DFT results

compound; space group; system; theory; remark; result
Ta3Nb2Mo2P7; P3m1; neutral Mo vacancy (site 1 of 2), 42-atom cell; HSE; -; average DOS within approximately ±0.4 eV of the Fermi level 0.238 states/eV per atom
Al₃Ag₂Sr; #191; neutral xenon at an interstitial site (Xeᵢ), 36-site supercell, all Δμ = 0 relative to the elemental phases; GGA-PBEsol; -; E_f 5.14 eV
SnGeSi₆; #156; arsenic at the germanium position (As(Ge)), 1 of 4 replaced; PET-MAD-S 1.6 (machine-learned potential); -; energy of substitution 0.17 eV
Zn₂CuY₃Mg₃; #189; -; r²SCAN; -; "cell parameter a 7.476 Å; unit-cell edge length c 4.135 Å; density ρ 4.431 g cm⁻³; ⟨d_NN⟩ 2.880 Å; smallest interatomic separation 2.738 Å"
MgZn2N2; P-3m1; (11-20) surface, 9.9 Å film; HISS; -; electron affinity (EA) 3.09 eV
TiCa₂O₄; #70; neutral xenon at an interstitial site (Xeᵢ), supercell size: 28 atoms; HSE; -; "calculated maximum bandgap in the neighbourhood of the Fermi energy 5.191 eV; calculated HOMO-LUMO energy gap ΔE_HL 5.191 eV"
PdRh₈; #139; neutral rhodium-site vacancy (V(Rh)) (next to 1 Pd and 11 Rh), Rh-rich environment, 27 atoms per supercell; r2SCAN+D3(BJ); -; E_f 2.02 eV
Ga₂Co₅Mn; #139; -; HSE; -; calculated bandgap 0.00 eV
Rh₅NbMg₄(1 0 1) surface; #123; slab thickness = 12.2 Å; OFR2; -; average DOS within approximately ±0.2 eV of the Fermi level 0.629 states/eV per atom
Fe9O10; P-1; neutral O vacancy (site 4 of 5), 38-atom cell; r²SCAN; not the ground state; "average DOS within approximately ±0.4 eV of the Fermi level 0.268 states/eV per atom; spin polarisation near the Fermi level -99.18 %; net magnetic moment of the simulation cell (spin only) 74 μB; largest single-site spin moment (m_max) 3.787 μB"
InTi₃; #223; neutral antisite indium on the titanium sublattice (In(Ti)), Ti-rich environment, 32 atoms per supercell; HSE; doubtful: it includes the strain energy of another functional's geometry; E_f 0.62 eV
NiSn₂F₆; -; two-dimensional (2D) nanosheet; LDA+U; -; electron affinity (EA) 4.21 eV
Mg2RhAu; P4/mmm; (110) surface, 11.4 Å film; MS-B86bl; -; average DOS within approximately ±0.2 eV of the Fermi level 0.366 states/eV per atom
CuKS; #62; -; r²SCAN; -; heat of formation -0.88 eV per atom
CaSrSi(1 1 0) surface; #216; slab thickness = 12.9 Å; HSE; -; calculated smallest valence-to-conduction band gap at the same k-point 0.833 eV
PdBaSi(0 0 1) surface; #198; slab thickness = 13.3 Å; GGA-PBEsol; -; electron work function 3.03 eV
NiAgCu2Al6; P3m1; -; HSE; -; calculated bandgap 0.00 eV
Ti₃GeN₂; #194; arsenic at the nitrogen position (As(N)), 1 of 16 replaced; GGA-PBEsol; -; average DOS within approximately ±0.4 eV of the Fermi level 0.477 states/eV per atom
La₃NOS₂(1 1 0) surface; #12; slab thickness = 7.8 Å; r²SCAN; -; valence band maximum below the vacuum level 3.94 eV
Sn₃Pt₂MgSr₂; #8; -; HSE12s; -; average DOS within approximately ±0.4 eV of the Fermi level 0.330 states/eV per atom
Nb2AlC MAX phase; P63/mmc; S substituting for C, 1 in 8; r²SCAN; -; "cell parameter a 3.133 Å; unit-cell edge length c 13.97 Å; mean dopant-site bond length (CN = 6) 2.324 Å; atomic volume change ΔΩ/Ω_0 2.087 %"
In₂Ti₄Hf₂C(1 0 1) surface; #139; slab thickness = 9.8 Å; r²SCAN; -; electron work function 4.35 eV
Cu₂LuO₄; #88; cadmium at the copper position (Cd(Cu)), 1 of 8 replaced; BEEF-vdW; -; "average DOS within approximately ±0.4 eV of the Fermi level 0.315 states/eV per atom; spin polarisation near the Fermi level 28.79 %; net magnetic moment of the simulation cell (spin only) 2.826 μB; largest single-site spin moment (m_max) 0.363 μB"
Cu₅Al₃Pt₄Ta₂Ti₂; #42; -; PET-OMat-S (machine-learned potential); -; volume per atom 14.7 A^3/atom
RbCl₃; #2; -; HSE; -; calculated bandgap 3.98 eV
PbCo₂Mn; #225; -; GGA-PBEsol; -; "average DOS within approximately ±0.4 eV of the Fermi level 0.530 states/eV per atom; spin polarisation near the Fermi level 28.83 %; largest single-site spin moment (m_max) 3.227 μB; MAE (positive for easy axis) 0.000 meV per atom; MAE per unit volume (positive for easy-axis anisotropy) 0.000 MJ/m³; orbital magnetic moment μ_L of the most magnetic species 0.024 μB"
lithium metazirconate(1 0 0) surface; #65; slab thickness = 8.4 Å; HSE; -; electron affinity (EA) 1.07 eV
CaPtSi; P213; (001) surface, 12.6 Å film; SevenNet-0 (machine-learned potential); -; specific surface energy 0.96 J m⁻²
Ba4N2F; R-3m; As substituting for N, 1 in 8; GGA-PBEsol; -; energy of substitution 0.11 eV
Zn₂AgCa₂P₃; #194; neutral antisite phosphorus on the silver sublattice (P(Ag)), supercell size: 48 atoms; SOGGA11-X; -; "calculated maximum bandgap in the neighbourhood of the Fermi energy 1.707 eV; calculated HOMO-LUMO energy gap ΔE_HL 1.707 eV"
InAlGa₈Fe₂; #87; -; PET-OMat-S (machine-learned potential); doubtful: the cell and its end members may not have kept one structure; mixing energy relative to FeGa₄Al and FeGa₄In in the I4/mcm structure 5.871 meV per atom
LaY4; R-3m; -; GGA-PBEsol; -; lowest ω_opt(Γ) (< 0 if imaginary) 37.63 cm^-1